crystal & symmetry & theory & ΔE$_f$ [eV per atom] \\
\hline
trigonal VScCO$_2$ & P3m1 & r²SCAN+rVV10 & -1.87 \\